2H-molybdenum(IV) selenide in P6$_{3}$/mmc, lanthanum at the molybdenum position by r2SCAN+rVV10 -> d$_{NN}$(La–Se) at q = 0 2.80 Å, displacement of La from the lattice site in charge state 0 0.02 Å, d$_{NN}$(La–Se) at q = -2 2.79 Å, displacement of La from the lattice site in charge state -2 0.01 Å
2H-WSe2 in P63/mmc, La on W's site by DD-RSH-CAM -> d$_{NN}$(La–Se) at q = -3 2.78 Å, displacement of La from the lattice site in charge state -3 0.03 Å